Simulation summary

tetragonal CsKF₂ (space group P4/mmm) by r²SCAN (remark: doubtful) → harmonic mean of the directional hole effective masses 1.597 m_0